Simulation summary

## YGeS3 (space group P21/c)
r2SCAN shifted to the HSE06 gap results
direct absorption edge (α = 1 μm⁻¹): 3.02 eV
calculated blueshift of the absorption onset from the bandgap: 0.22 eV
direct absorption edge (α = 10 μm⁻¹): 3.51 eV
α at 589 nm (direct transitions only): 0.00 per μm
theoretical maximum power conversion efficiency of a 0.5 μm thick solar cell from direct absorption: 4.1 %